Calculated properties

At the PBEsol+DMFT level, tetragonal Ni₄CoFe₃ (P4/mmm) shows a largest lasting moment of a d shell in the paramagnet of 2.120 μB and a largest instantaneous moment of a d shell of 2.532 μB.
At the PBEsol+DMFT level, hexagonal Ga₂NiHf₆ (P6̄2m) (uniaxially strained by -1.5% along [0001]) shows a largest lasting moment of a d shell in the paramagnet of 0.000 μB, a largest instantaneous moment of a d shell of 1.066 μB and a mass enhancement of the quasiparticles of 1.012.
At the PBEsol+DMFT level, rhombohedral CrLa₂MgO₆ (R3̄) shows a largest lasting moment of a d shell in the paramagnet of 1.940 μB and a largest instantaneous moment of a d shell of 2.282 μB.
According to PBEsol+DMFT, tetragonal PtCo₄Mn₃ (P4̄m2) (shear strain of +3% between the [100] and [001] directions) has a largest lasting moment of a d shell in the paramagnet of 2.838 μB and a largest instantaneous moment of a d shell of 3.207 μB.
According to PBEsol+DMFT, rhombohedral Mn₂Cl₂BrI (R3m) (+1% strain along [0001], no Poisson relaxation) has a largest lasting moment of a d shell in the paramagnet of 4.881 μB and a largest instantaneous moment of a d shell of 4.892 μB.
At the PBEsol+DMFT level, tetragonal SnAuCo₂ (P4/mmm) (biaxially strained by -2% in the (100) plane) shows a largest lasting moment of a d shell in the paramagnet of 0.546 μB, a largest instantaneous moment of a d shell of 1.470 μB and a mass enhancement of the quasiparticles of 1.953.
According to PBEsol+DMFT, V2OH2F2 (C2/c) (+2.4% shear strain between [010] and [001]) has a largest lasting moment of a d shell in the paramagnet of 2.084 μB and a largest instantaneous moment of a d shell of 2.364 μB.
According to PBEsol+DMFT, orthorhombic PdIrLa (Imma) (biaxially strained by +1.5% in the (001) plane) has a largest lasting moment of a d shell in the paramagnet of 0.023 μB, a largest instantaneous moment of a d shell of 0.784 μB and a mass enhancement of the quasiparticles of 1.010.
According to PBEsol+DMFT, tetragonal Fe₄PtCo₄ (I4/mmm) has a largest lasting moment of a d shell in the paramagnet of 1.736 μB, a largest instantaneous moment of a d shell of 2.369 μB and a mass enhancement of the quasiparticles of 3.083.
At the PBEsol+DMFT level, orthorhombic AlFeMn₂V₂ (Cmcm) (constrained to the Nb₂Mn₂FeAl lattice) shows a largest lasting moment of a d shell in the paramagnet of 1.249 μB, a largest instantaneous moment of a d shell of 2.371 μB and a mass enhancement of the quasiparticles of 2.480.
At the PBEsol+DMFT level, rhombohedral WMn₃O₆ (R3̄) (-1.5% strain along [112̄0], no Poisson relaxation) (remark: not the ground state) shows a largest lasting moment of a d shell in the paramagnet of 4.819 μB and a largest instantaneous moment of a d shell of 4.837 μB.
At the PBEsol+DMFT level, orthorhombic AlCu₅AgRh (Pmm2) shows a largest lasting moment of a d shell in the paramagnet of 0.095 μB, a largest instantaneous moment of a d shell of 1.117 μB and a mass enhancement of the quasiparticles of 1.086.
At the PBEsol+DMFT level, rhombohedral NiPt₃S₈ (R3̄m) (biaxially strained by +0.8% in the (101̄0) plane) shows a largest lasting moment of a d shell in the paramagnet of 0.015 μB and a largest instantaneous moment of a d shell of 1.107 μB.
According to PBEsol+DMFT, tetragonal In₅MnLa (P4/mmm) (biaxially strained by +0.5% in the (100) plane) has a largest lasting moment of a d shell in the paramagnet of 2.939 μB and a largest instantaneous moment of a d shell of 3.212 μB.
According to PBEsol+DMFT, hexagonal Rh₃CaSi₂ (P6/mmm) has a largest lasting moment of a d shell in the paramagnet of 0.014 μB, a largest instantaneous moment of a d shell of 1.105 μB and a mass enhancement of the quasiparticles of 1.059.
According to PBEsol+DMFT, orthorhombic Co₂YB₂ (Fddd) has a largest lasting moment of a d shell in the paramagnet of 0.071 μB, a largest instantaneous moment of a d shell of 1.405 μB and a mass enhancement of the quasiparticles of 1.161.
At the PBEsol+DMFT level, tetragonal MnKAs (P4/nmm) (pressure: 4.5 GPa) shows a largest lasting moment of a d shell in the paramagnet of 2.298 μB and a largest instantaneous moment of a d shell of 2.835 μB.
At the PBEsol+DMFT level, monoclinic Cu₂Ni₂IrCo (C2/m) shows a largest lasting moment of a d shell in the paramagnet of 1.215 μB, a largest instantaneous moment of a d shell of 1.713 μB and a mass enhancement of the quasiparticles of 2.308.
According to PBEsol+DMFT, tetragonal GaRu₂Sc₃ (P4/mmm) (biaxially strained by -1% in the (001) plane) has a largest lasting moment of a d shell in the paramagnet of 0.019 μB, a largest instantaneous moment of a d shell of 1.437 μB and a mass enhancement of the quasiparticles of 1.050.
According to PBEsol+DMFT, tetragonal Pd₃Ge (I4/mcm) (pressure: 9 GPa) has a largest lasting moment of a d shell in the paramagnet of 0.000 μB, a largest instantaneous moment of a d shell of 0.720 μB and a mass enhancement of the quasiparticles of 1.034.
At the PBEsol+DMFT level, monoclinic ReVSe₃Te (Pm) (-3% biaxial strain in (001), no Poisson relaxation) shows a largest lasting moment of a d shell in the paramagnet of 0.139 μB, a largest instantaneous moment of a d shell of 1.782 μB and a mass enhancement of the quasiparticles of 1.095.
According to PBEsol+DMFT, orthorhombic Mg₂Ni₃Pt₃ (Pmmm) has a largest lasting moment of a d shell in the paramagnet of 0.380 μB, a largest instantaneous moment of a d shell of 1.021 μB and a mass enhancement of the quasiparticles of 2.057.
At the PBEsol+DMFT level, tetragonal Mn₂BaGe₂ (I4/mmm) (+2% biaxial strain in (001), no Poisson relaxation) shows a largest lasting moment of a d shell in the paramagnet of 2.634 μB and a largest instantaneous moment of a d shell of 3.058 μB.
At the PBEsol+DMFT level, trigonal Ni₂Ru₅Si₂Ge₂ (P3m1) shows a largest lasting moment of a d shell in the paramagnet of 0.201 μB, a largest instantaneous moment of a d shell of 1.480 μB and a mass enhancement of the quasiparticles of 1.329.
At the PBEsol+DMFT level, tetragonal Cu₂Ag₃F₇ (I4/mmm) (pressure: 16 GPa) shows a largest lasting moment of a d shell in the paramagnet of 0.947 μB and a largest instantaneous moment of a d shell of 0.975 μB.
At the PBEsol+DMFT level, tetragonal CoMnYGe₂ (I4̄m2) shows a largest lasting moment of a d shell in the paramagnet of 2.328 μB and a largest instantaneous moment of a d shell of 2.816 μB.
At the PBEsol+DMFT level, hexagonal Al₂PtTi₆ (P6̄2m) (constrained to the Hf₆PtAl₂ lattice) shows a largest lasting moment of a d shell in the paramagnet of 0.366 μB, a largest instantaneous moment of a d shell of 1.718 μB and a mass enhancement of the quasiparticles of 1.324.
According to PBEsol+DMFT, cubic SnCo₄Fe₈Ge₃ (P4̄3m) has a largest lasting moment of a d shell in the paramagnet of 2.512 μB and a largest instantaneous moment of a d shell of 2.720 μB.
According to PBEsol+DMFT, LuNi6Se8 (Fm-3m) has a largest lasting moment of a d shell in the paramagnet of 0.252 μB, a largest instantaneous moment of a d shell of 1.007 μB and a mass enhancement of the quasiparticles of 1.305.
At the PBEsol+DMFT level, orthorhombic MnIr₅Hf₂ (Amm2) shows a largest lasting moment of a d shell in the paramagnet of 3.342 μB and a largest instantaneous moment of a d shell of 3.550 μB.
At the PBEsol+DMFT level, rhombohedral MnGa₄CuSe₈ (R3m) (constrained to the CuIn₄MnSe₈ lattice) shows a largest lasting moment of a d shell in the paramagnet of 4.222 μB and a largest instantaneous moment of a d shell of 4.305 μB.
According to PBEsol+DMFT, FeIr3Ga2 (P4/mmm) (-1% biaxial strain in the (110) plane) has a largest lasting moment of a d shell in the paramagnet of 2.848 μB and a largest instantaneous moment of a d shell of 3.001 μB.